DFT results

[r2SCAN+D3(BJ)] Cs2Y2S3Te (11-20) surface [P3m1], 8.3 Å thick layer: conduction band minimum below the vacuum level = 1.6 eV